Relaxed structures from a DFT study of an In vacancy near the interface of Al2O3 on cation-terminated In0.5Ga0.5As(001)

They can include metastable forms and reference structures, such as a clean host or a free molecule. Learned potentials proposed many of the starting structures, and made any amorphous part.

A periodic cell (Al58As48Ga28H2In27O98, charge -3), relaxed in r2SCAN:
261
Lattice="11.849 0 0 0 11.7451 0 0.4268 0.5867 31.418" pbc="T T T"
In 0.474 0.065 0.132
Ga 9.137 3.209 0.138
In 6.538 5.633 0.087
O 7.926 10.629 0.152
In 11.276 6.699 0.292
In 6.201 0.104 0.548
H 2.954 1.781 0.885
Ga 2.94 9.171 0.903
Ga 8.989 9.317 0.939
As 4.5 4.386 1.25
Ga 1.078 4.074 1.375
As 7.776 1.825 1.718
As 10.379 4.699 1.726
As 1.755 1.628 1.802
As 1.534 7.463 1.787
As 7.588 7.495 1.808
As 10.595 10.781 1.963
As 4.48 10.617 2.057
Ga 2.692 5.421 2.681
In 6.047 3.349 3.064
Ga 8.981 6.073 3.282
Ga 9.179 0.472 3.356
In 6.011 8.912 3.406
In 0.187 9.119 3.359
Ga 3.067 0.34 3.471
As 10.6 2.087 4.532
As 1.555 4.301 4.606
As 4.238 7.462 4.627
As 7.721 10.547 4.634
As 4.556 1.848 4.725
As 10.405 7.569 4.728
As 7.606 4.655 4.759
As 1.749 10.563 4.88
In 0.271 6.037 6.045
In 6.116 0.264 6.114
In 11.898 0.44 6.088
Ga 9.093 3.18 6.11
In 5.982 6.218 6.105
Ga 9.039 9.088 6.14
Ga 3.099 3.282 6.158
Ga 3.191 9.035 6.187
As 1.762 1.746 7.641
As 7.693 1.74 7.629
As 10.408 4.706 7.609
As 1.74 7.594 7.627
As 7.653 7.621 7.617
As 4.497 10.575 7.645
As 10.402 10.587 7.6
As 4.488 4.699 7.665
Ga 9.04 6.155 9.043
In 0.126 9.08 9.034
Ga 3.093 0.273 9.077
Ga 9.031 0.264 9.074
In 0.139 3.217 9.06
In 6.089 3.215 9.072
Ga 3.1 6.144 9.076
In 6.07 9.087 9.087
As 1.707 10.544 10.55
As 10.397 1.737 10.573
As 4.463 1.758 10.56
As 1.714 4.709 10.567
As 7.683 4.703 10.561
As 4.47 7.593 10.575
As 10.387 7.613 10.563
As 7.668 10.546 10.581
In 6.09 0.315 12.004
In 11.978 0.257 12.042
Ga 3.081 3.237 11.976
Ga 9.043 3.237 11.997
In 6.089 6.149 12.047
Ga 3.048 9.045 11.958
Ga 9.009 9.05 12.013
In 11.978 6.158 12.054
As 4.433 10.518 13.358
As 1.697 1.824 13.477
As 7.672 1.821 13.492
As 4.452 4.67 13.49
As 10.351 10.499 13.502
As 10.401 4.659 13.553
As 7.692 7.591 13.579
As 1.703 7.65 13.557
Ga 3.104 0.276 14.737
Ga 9.021 0.3 14.882
Ga 3.084 6.127 14.926
In 6.018 9.139 14.879
In 6.005 3.201 14.99
In 11.969 3.219 15.085
Ga 9.049 6.074 15.056
In 11.838 8.997 15.051
As 1.633 10.714 16.211
As 4.517 1.491 16.331
As 7.483 10.772 16.303
As 4.52 7.577 16.386
As 10.391 1.598 16.5
As 7.67 4.549 16.532
As 1.793 4.72 16.49
As 10.403 7.452 16.687
Ga 2.916 9.065 17.408
Ga 8.777 9.124 17.493
Ga 3.084 2.924 17.622
In 6.434 6.45 17.788
In 0.438 0.495 18.014
Ga 8.896 2.837 17.997
O 1.55 8.007 18.163
In 6.097 0.411 18.256
In 0.5 6.196 18.289
O 7.404 8.167 18.394
O 1.64 2.133 18.591
O 7.865 1.511 18.923
O 4.348 3.342 18.95
H 9.659 3.707 19.035
O 2.828 10.035 19.098
O 8.765 10.18 19.124
O 3.384 6.03 19.519
O 4.353 0.71 19.604
Al 1.375 8.997 19.589
O 5.739 10.248 19.678
O 0.745 4.639 19.77
Al 4.598 4.851 19.788
O 6.087 5.842 19.794
Al 7.239 9.308 19.751
O 11.525 9.349 19.838
O 11.683 11.777 19.957
Al 1.173 2.97 20.069
Al 10.215 10.656 20.123
Al 4.063 10.797 20.145
O 11.811 6.973 20.481
Al 4.397 2.257 20.572
Al 8.031 1.488 20.738
O 11.488 2.516 20.817
O 6.294 2.22 20.891
Al 3.119 6.823 21.002
O 2.288 8.331 20.954
O 9.596 0.504 21.107
O 2.62 2.94 21.091
O 7.221 8.219 21.188
Al 0.477 5.524 21.255
Al 11.032 8.353 21.34
O 4.772 4.037 21.38
Al 6.22 6.725 21.362
O 9.617 9.553 21.41
O 8.587 3.107 21.501
Al 11.448 0.859 21.631
O 3.22 10.628 21.805
Al 10.316 3.295 21.942
Al 6.727 3.697 21.913
O 7.363 11.929 21.9
O 2.146 5.671 21.996
O 4.573 6.939 21.987
O 4.327 1.208 22.172
O 10.972 4.92 22.236
O 1.274 0.932 22.385
Al 3.091 4.087 22.441
O 6.942 5.447 22.361
O 9.916 7.4 22.467
Al 8.516 8.559 22.489
O 0.364 9.058 22.526
Al 2.181 9.259 22.476
Al 6.007 1.084 22.608
Al 9.004 11.491 22.79
Al 2.897 12.117 22.822
O 10.889 11.439 23.012
O 11.031 2.317 23.241
O 6.54 2.69 23.351
Al 10.284 6.04 23.501
O 1.618 3.754 23.598
O 2.903 8.109 23.638
O 4.176 4.749 23.71
O 8.56 9.97 23.654
Al 1.06 2.065 23.794
Al 3.817 6.561 23.822
O 7.616 7.693 23.815
Al 11.827 10.23 23.82
O 8.861 1.161 23.927
Al 7.261 6.001 24.057
O 1.812 10.34 24.071
O 8.948 5.183 24.237
O 2.815 1.304 24.355
O 11.766 6.361 24.438
O 6.197 12.191 24.367
Al 7.356 1.763 24.588
Al 1.197 5.111 24.733
O 5.304 6.824 24.723
Al 10.319 1.679 24.903
Al 8.172 8.946 25.085
Al 2.411 8.981 25.108
O 12.101 1.44 25.225
O 6.798 4.782 25.247
O 2.638 5.956 25.246
O 11.025 9.558 25.225
Al 5.043 4.637 25.268
O 6.347 9.547 25.371
O 9.481 7.567 25.538
Al 8.538 4.144 25.719
Al 11.409 7.772 25.717
O 10.25 3.362 25.762
Al 3.702 1.464 25.893
Al 5.397 8.165 25.904
Al 6.083 11.226 25.871
O 7.851 2.515 26.032
O 4.644 3.016 25.986
O 1.247 8.316 26.211
O 3.729 8.743 26.226
O 9.75 0.5 26.266
O 1.058 4.28 26.294
O 4.569 11.803 26.522
O 8.577 9.72 26.663
Al 10.28 10.511 26.691
Al 0.749 1.035 26.838
O 4.529 5.362 26.906
Al 2.618 5.102 27.048
O 12.123 11.157 27.041
O 2.396 1.499 27.118
Al 11.427 3.65 27.076
O 11.145 6.572 27.054
Al 9.381 6.664 27.058
O 6.566 7.473 27.07
O 8.716 5.061 27.245
O 6.943 12.066 27.214
Al 8.459 1.291 27.385
Al 2.603 8.08 27.623
Al 4.863 3.663 27.771
O 11.545 2.045 27.853
O 1.891 6.446 27.991
Al 7.598 8.863 28.018
O 3.113 3.811 28.221
Al 5.611 6.343 28.159
O 10.798 9.477 28.18
O 4.165 7.545 28.425
O 8.841 7.509 28.432
O 5.995 9.723 28.378
Al 5.427 12.091 28.409
O 4.903 2.092 28.519
O 8.705 2.683 28.491
O 6.263 4.628 28.479
Al 12.075 6.202 28.498
O 11.713 4.479 28.635
Al 12.225 10.387 28.604
Al 8.014 4.245 28.744
O 1.969 9.505 28.687
Al 3.062 1.947 28.769
O 9.258 12.072 28.829
O 3.696 11.884 29.128
Al 10.636 1.342 29.261
Al 9.949 8.521 29.446
Al 5.201 8.57 29.439
O 8.388 9.548 29.476
O 6.227 7.149 29.74
O 11.363 7.241 29.654
O 11.814 11.739 29.708
Al 3.029 10.457 29.784
Al 8.098 11.199 29.833
O 1.727 2.17 29.923
O 6.524 12.022 29.874
Al 0.574 3.513 30.002
O 8.388 4.78 30.412
O 10.874 2.632 30.537
O 4.203 9.388 30.591
O 1.071 4.811 31.006
O 10.416 8.936 31.132
O 2.154 10.753 31.258

A periodic cell (Al58As48Ga28H2In27O98, charge +2, net moment 1 μB), relaxed in r2SCAN:
261
Lattice="11.849 0 0 0 11.7451 0 0.4268 0.5867 31.418" pbc="T T T"
Ga 9.186 3.124 0.113
O 7.958 10.645 0.098
In 11.453 6.673 0.247
In 6.202 0.084 0.447
Ga 9.094 9.371 0.785
Ga 2.043 3.996 0.938
Ga 2.985 9.204 0.854
As 4.406 4.766 1.447
As 7.686 1.872 1.643
As 7.683 7.487 1.728
As 10.37 4.763 1.753
As 1.601 7.495 1.797
As 10.677 10.891 1.912
As 4.517 10.629 1.999
H 2.072 1.021 2.304
As 0.334 3.382 2.839
In 5.929 3.287 3.082
Ga 9.112 0.519 3.212
Ga 3.143 6.117 3.19
Ga 3.028 0.301 3.336
Ga 8.946 6.111 3.326
In 6.108 8.979 3.263
In 0.176 9.134 3.323
As 10.475 2.002 4.635
As 1.627 4.653 4.557
As 7.742 10.613 4.57
As 4.452 1.783 4.654
As 7.534 4.659 4.683
As 4.411 7.609 4.699
As 10.332 7.656 4.673
As 1.751 10.558 4.802
In 6.071 0.267 6.089
In 0.092 0.358 6.127
Ga 3.038 3.174 6.117
In 11.914 6.16 6.131
Ga 8.996 9.143 6.142
Ga 8.977 3.28 6.159
In 6.012 6.159 6.195
Ga 3.085 9.084 6.223
As 7.644 1.748 7.581
As 1.699 1.769 7.626
As 4.372 4.675 7.579
As 10.339 4.711 7.626
As 1.696 7.595 7.604
As 7.622 7.672 7.599
As 4.478 10.57 7.608
As 10.356 10.601 7.587
Ga 3.085 0.286 9.076
Ga 8.994 0.292 9.089
In 6.016 3.223 9.06
In 11.941 3.231 9.113
Ga 3.053 6.14 9.085
Ga 8.986 6.199 9.078
In 6.029 9.102 9.127
In 11.936 9.097 9.065
As 4.437 1.756 10.54
As 7.62 4.72 10.515
As 4.432 7.582 10.545
As 1.687 10.57 10.514
As 10.355 1.74 10.562
As 1.679 4.725 10.557
As 10.362 7.619 10.555
As 7.641 10.57 10.558
In 6.069 0.325 12.03
Ga 3.051 3.244 11.984
Ga 8.994 3.256 11.996
Ga 3.021 9.055 11.954
Ga 8.982 9.068 12.021
In 11.955 0.266 12.061
In 6.055 6.158 12.07
In 11.95 6.169 12.089
As 4.412 10.518 13.337
As 1.674 1.835 13.462
As 7.646 1.839 13.48
As 4.428 4.667 13.475
As 10.367 4.658 13.53
As 1.684 7.671 13.538
As 10.334 10.502 13.486
As 7.668 7.609 13.554
Ga 3.09 0.286 14.735
Ga 9.009 0.312 14.881
Ga 3.069 6.14 14.924
In 6.002 9.156 14.891
In 5.982 3.212 15.013
In 11.944 3.231 15.099
Ga 9.03 6.087 15.058
In 11.823 9.013 15.07
As 1.631 10.719 16.198
As 4.516 1.477 16.321
As 7.48 10.784 16.294
As 4.514 7.577 16.37
As 10.388 1.59 16.487
As 7.664 4.559 16.519
As 1.789 4.724 16.472
As 10.396 7.451 16.673
Ga 2.917 9.069 17.405
Ga 8.775 9.129 17.49
Ga 3.091 2.919 17.616
In 6.434 6.457 17.79
In 0.449 0.49 18.019
Ga 8.896 2.825 18
O 1.542 8.017 18.142
In 6.101 0.402 18.283
In 0.524 6.198 18.302
O 7.392 8.181 18.375
O 1.641 2.136 18.569
O 7.872 1.503 18.921
O 4.359 3.339 18.932
H 9.663 3.718 19.01
O 2.833 10.034 19.084
O 8.773 10.175 19.117
O 3.4 6.034 19.504
O 4.355 0.71 19.596
Al 1.378 8.992 19.587
O 5.753 10.264 19.664
O 0.767 4.636 19.755
Al 4.609 4.847 19.774
O 6.099 5.841 19.783
Al 7.246 9.309 19.752
O 11.525 9.343 19.828
O 11.693 11.77 19.95
Al 1.187 2.966 20.058
Al 10.222 10.649 20.12
Al 4.066 10.795 20.141
O 11.834 6.971 20.468
Al 4.403 2.255 20.568
Al 8.05 1.479 20.743
O 11.505 2.508 20.807
O 6.307 2.205 20.897
O 2.308 8.329 20.944
Al 3.143 6.823 20.991
O 9.614 0.498 21.116
O 2.634 2.938 21.081
Al 0.51 5.523 21.242
O 7.235 8.219 21.188
Al 11.042 8.349 21.331
O 4.791 4.036 21.366
Al 6.242 6.721 21.352
O 9.63 9.559 21.419
O 8.603 3.104 21.492
Al 11.464 0.853 21.625
O 3.235 10.624 21.803
Al 10.334 3.293 21.922
Al 6.747 3.695 21.898
O 7.381 11.932 21.921
O 2.174 5.67 21.994
O 4.596 6.935 21.992
O 4.335 1.216 22.175
O 11.007 4.913 22.221
O 1.289 0.926 22.389
Al 3.119 4.083 22.427
O 6.972 5.443 22.351
O 9.933 7.398 22.472
Al 8.53 8.559 22.49
O 0.38 9.059 22.511
Al 2.2 9.251 22.466
Al 6.019 1.1 22.598
Al 9.013 11.492 22.8
Al 2.914 12.111 22.82
O 10.897 11.458 23.047
O 11.049 2.326 23.236
O 6.557 2.708 23.356
Al 10.329 6.025 23.474
O 1.652 3.753 23.606
O 2.915 8.094 23.641
O 4.199 4.746 23.703
O 8.575 9.967 23.672
Al 1.081 2.071 23.779
Al 3.849 6.557 23.788
O 7.624 7.685 23.828
Al 11.844 10.224 23.804
O 8.863 1.171 23.952
Al 7.329 5.977 24.032
O 1.826 10.329 24.073
O 8.999 5.171 24.235
O 6.189 0.473 24.382
O 2.833 1.284 24.372
O 11.798 6.353 24.441
Al 7.357 1.785 24.598
Al 1.241 5.107 24.729
O 5.296 6.785 24.768
Al 10.356 1.67 24.865
Al 8.192 8.935 25.087
Al 2.429 8.977 25.099
O 12.133 1.484 25.235
O 11.05 9.535 25.215
Al 5.068 4.678 25.259
O 6.839 4.787 25.255
O 2.685 5.931 25.284
O 6.369 9.544 25.4
O 9.493 7.56 25.555
Al 8.572 4.132 25.697
Al 11.434 7.758 25.693
O 10.264 3.339 25.778
Al 6.093 11.229 25.848
Al 3.718 1.473 25.891
Al 5.416 8.154 25.896
O 4.647 3.038 26.013
O 7.853 2.514 26.084
O 1.275 8.303 26.224
O 3.753 8.761 26.231
O 9.796 0.491 26.259
O 1.086 4.293 26.314
O 4.603 11.825 26.571
O 8.611 9.698 26.689
Al 10.311 10.489 26.653
Al 0.781 1.039 26.825
Al 2.649 5.093 27.046
O 4.565 5.341 26.964
Al 9.404 6.639 27.046
O 11.167 6.556 27.047
O 12.144 11.158 27.002
Al 11.46 3.655 27.059
O 6.591 7.473 27.094
O 2.426 1.494 27.162
O 6.967 12.046 27.212
Al 8.489 1.244 27.327
O 8.773 5.019 27.252
Al 2.627 8.079 27.595
Al 4.89 3.658 27.777
O 11.634 2.078 27.89
O 1.941 6.441 28.013
Al 7.654 8.826 28.023
Al 5.638 6.323 28.139
O 10.845 9.432 28.164
O 3.118 3.798 28.29
Al 12.122 6.194 28.447
O 4.192 7.556 28.422
Al 5.438 12.11 28.356
O 8.929 2.635 28.544
O 6.338 4.596 28.508
O 8.882 7.449 28.462
O 6.098 9.718 28.464
O 4.945 2.106 28.564
Al 12.235 10.397 28.551
Al 8.096 4.194 28.709
O 11.765 4.478 28.668
O 1.971 9.513 28.703
Al 3.113 1.934 28.794
O 9.24 12.016 28.781
Al 10.501 1.462 29.156
O 3.724 11.9 29.153
Al 10.022 8.477 29.425
Al 5.216 8.568 29.428
O 8.463 9.474 29.537
O 11.752 11.772 29.621
O 11.402 7.151 29.682
O 6.213 7.116 29.752
Al 3.034 10.47 29.76
Al 8.083 11.137 29.754
O 6.539 12.019 29.841
Al 0.667 3.52 29.976
O 1.829 2.152 30.126
O 8.459 4.746 30.422
O 10.952 2.648 30.578
O 4.192 9.383 30.579
O 1.319 4.797 30.999
O 10.572 8.911 31.125
O 2.195 10.84 31.274
In 0.812 0.64 31.368
In 7.125 6.259 31.359

A periodic cell (Al58As48Ga28H2In27O98, net moment 1 μB), relaxed in r2SCAN:
261
Lattice="11.849 0 0 0 11.7451 0 0.4268 0.5867 31.418" pbc="T T T"
Ga 9.217 3.133 0.106
O 8.018 10.686 0.096
In 11.393 6.712 0.275
In 6.242 0.091 0.466
Ga 2.002 4.234 0.929
Ga 2.986 9.201 0.87
Ga 9.126 9.415 0.867
As 4.366 4.894 1.417
As 7.701 1.897 1.661
As 7.694 7.584 1.74
As 10.376 4.769 1.75
As 1.574 7.516 1.819
As 4.526 10.635 2.005
As 10.685 10.962 1.956
H 2.065 0.993 2.287
As 0.459 3.457 2.682
In 5.896 3.371 3
Ga 3.142 6.147 3.221
Ga 3.018 0.307 3.341
Ga 9.105 0.582 3.318
Ga 8.916 6.152 3.322
In 6.134 9.01 3.293
In 0.163 9.17 3.338
As 1.606 4.668 4.532
As 4.446 1.827 4.623
As 7.712 10.648 4.623
As 10.424 2.096 4.683
As 7.51 4.66 4.683
As 4.395 7.667 4.718
As 10.319 7.679 4.692
As 1.711 10.606 4.839
In 6.029 0.307 6.094
In 11.817 0.408 6.106
Ga 2.992 3.185 6.082
In 11.864 6.125 6.115
Ga 8.894 3.19 6.188
In 5.983 6.166 6.17
Ga 3.044 9.108 6.231
Ga 8.966 9.158 6.16
As 1.655 1.765 7.608
As 4.336 4.684 7.573
As 10.268 4.699 7.627
As 1.651 7.584 7.598
As 7.591 7.667 7.61
As 4.437 10.596 7.621
As 10.328 10.601 7.624
As 7.544 1.752 7.673
Ga 3.036 0.304 9.068
Ga 8.95 0.288 9.1
In 5.942 3.246 9.091
In 11.906 3.243 9.079
Ga 3.02 6.145 9.07
Ga 8.957 6.198 9.079
In 5.997 9.114 9.109
In 11.904 9.086 9.062
As 7.585 4.727 10.535
As 4.402 7.591 10.543
As 1.653 10.568 10.52
As 4.377 1.766 10.568
As 10.329 1.75 10.563
As 1.645 4.725 10.554
As 10.33 7.621 10.572
As 7.604 10.562 10.58
Ga 2.995 9.061 11.948
In 6.033 0.334 12.022
In 11.922 0.272 12.048
Ga 3.005 3.251 11.992
Ga 8.969 3.259 11.99
Ga 8.953 9.068 12.028
In 6.025 6.173 12.065
In 11.924 6.17 12.079
As 4.386 10.523 13.345
As 1.64 1.832 13.475
As 7.624 1.838 13.483
As 4.399 4.675 13.478
As 10.346 4.661 13.538
As 1.662 7.669 13.54
As 10.309 10.509 13.494
As 7.644 7.608 13.571
Ga 3.065 0.289 14.736
Ga 8.99 0.32 14.883
Ga 3.048 6.144 14.924
In 5.983 9.163 14.887
In 5.961 3.218 14.998
In 11.924 3.235 15.097
Ga 9.011 6.085 15.057
In 11.806 9.015 15.059
As 1.611 10.718 16.206
As 4.505 1.478 16.317
As 7.469 10.78 16.301
As 4.501 7.581 16.371
As 10.373 1.598 16.497
As 7.641 4.556 16.522
As 1.775 4.723 16.478
As 10.386 7.45 16.673
Ga 2.907 9.071 17.402
Ga 8.771 9.128 17.49
Ga 3.089 2.922 17.613
In 6.42 6.463 17.785
In 0.436 0.498 18.019
Ga 8.884 2.839 17.997
O 1.545 8.01 18.151
In 6.102 0.404 18.27
In 0.507 6.199 18.297
O 7.392 8.177 18.382
O 1.646 2.133 18.573
O 7.875 1.501 18.92
O 4.362 3.336 18.933
H 9.647 3.731 19.014
O 2.837 10.031 19.088
O 8.78 10.17 19.123
O 3.415 6.031 19.508
O 4.362 0.705 19.594
Al 1.387 8.988 19.591
O 5.756 10.254 19.674
O 0.777 4.636 19.758
Al 4.62 4.842 19.775
O 6.109 5.836 19.785
Al 7.251 9.306 19.756
O 11.534 9.339 19.834
O 11.703 11.766 19.956
Al 1.196 2.966 20.059
Al 10.232 10.647 20.123
Al 4.074 10.79 20.14
O 11.84 6.968 20.473
Al 4.412 2.249 20.566
Al 8.058 1.473 20.739
O 11.511 2.506 20.799
O 6.316 2.202 20.894
O 2.317 8.322 20.947
Al 3.155 6.818 20.995
O 9.623 0.494 21.113
O 2.643 2.935 21.082
Al 0.519 5.52 21.245
O 7.247 8.213 21.189
Al 11.054 8.347 21.336
O 4.801 4.029 21.366
Al 6.252 6.715 21.354
O 9.639 9.555 21.421
O 8.613 3.098 21.491
Al 11.473 0.855 21.633
O 3.249 10.615 21.804
Al 10.345 3.29 21.921
Al 6.756 3.687 21.9
O 7.389 11.919 21.907
O 2.184 5.665 21.994
O 4.607 6.931 21.992
O 4.348 1.205 22.168
O 11.018 4.909 22.224
O 6.979 5.435 22.349
O 1.306 0.919 22.383
Al 3.13 4.079 22.429
O 9.948 7.394 22.471
Al 8.542 8.551 22.491
O 0.393 9.053 22.515
Al 2.212 9.244 22.471
Al 6.031 1.086 22.595
Al 9.025 11.479 22.794
Al 2.928 12.101 22.82
O 10.91 11.444 23.04
O 11.067 2.305 23.218
O 6.567 2.693 23.351
Al 10.341 6.026 23.484
O 1.665 3.746 23.602
O 2.931 8.09 23.641
O 4.215 4.738 23.704
O 8.586 9.957 23.67
Al 1.105 2.061 23.779
Al 3.861 6.549 23.804
O 7.644 7.674 23.823
Al 11.858 10.218 23.812
O 8.878 1.165 23.931
Al 7.33 5.971 24.034
O 1.842 10.324 24.072
O 9.006 5.159 24.214
O 2.854 1.28 24.365
O 11.816 6.343 24.442
O 6.21 12.198 24.368
Al 7.373 1.769 24.591
Al 1.258 5.099 24.735
O 5.321 6.782 24.76
Al 10.374 1.653 24.857
Al 8.206 8.92 25.089
Al 2.447 8.972 25.105
O 12.152 1.451 25.217
O 6.854 4.769 25.243
O 11.064 9.524 25.216
Al 5.087 4.657 25.263
O 2.702 5.929 25.277
O 6.381 9.528 25.384
O 9.519 7.54 25.543
O 10.296 3.329 25.746
Al 8.598 4.12 25.679
Al 11.455 7.749 25.705
Al 6.11 11.211 25.842
Al 3.741 1.457 25.893
Al 5.431 8.143 25.908
O 4.677 3.017 25.999
O 7.882 2.501 26.063
O 1.292 8.297 26.221
O 3.769 8.748 26.23
O 9.812 12.214 26.229
O 1.111 4.275 26.306
O 4.617 11.8 26.548
O 8.621 9.685 26.681
Al 10.324 10.477 26.664
Al 0.802 1.023 26.817
O 4.59 5.328 26.956
O 12.165 11.142 27
Al 11.475 3.646 27.053
Al 2.671 5.082 27.059
Al 9.429 6.637 27.052
O 11.193 6.557 27.06
O 6.617 7.457 27.079
O 2.446 1.48 27.151
O 8.809 5.009 27.22
O 6.988 12.033 27.191
Al 8.519 1.22 27.314
Al 2.645 8.067 27.607
Al 4.925 3.637 27.772
O 11.648 2.061 27.858
O 1.948 6.431 28.007
Al 7.651 8.82 28.027
Al 5.68 6.308 28.151
O 10.851 9.439 28.167
O 3.154 3.78 28.272
O 4.21 7.535 28.415
O 6.068 9.706 28.429
Al 5.466 12.067 28.366
O 4.968 2.074 28.54
O 8.973 2.601 28.484
O 6.383 4.566 28.474
Al 12.132 6.188 28.484
O 8.897 7.46 28.45
O 11.774 4.464 28.648
Al 0.401 10.393 28.562
Al 8.152 4.163 28.679
O 1.986 9.503 28.7
Al 3.135 1.916 28.792
O 9.283 11.994 28.758
O 3.747 11.876 29.139
Al 10.537 1.454 29.151
Al 5.231 8.544 29.439
Al 10.016 8.494 29.438
O 8.447 9.483 29.521
O 11.787 11.774 29.62
O 6.254 7.111 29.735
O 11.404 7.182 29.683
Al 3.05 10.457 29.768
Al 8.135 11.151 29.775
O 6.574 12.003 29.839
Al 0.698 3.529 29.976
O 1.849 2.149 30.099
O 8.603 4.697 30.319
O 10.993 2.632 30.564
O 4.199 9.363 30.584
O 1.358 4.865 30.889
O 10.559 8.964 31.124
O 2.208 10.845 31.268
In 0.826 0.656 31.391
In 7.182 6.192 31.384
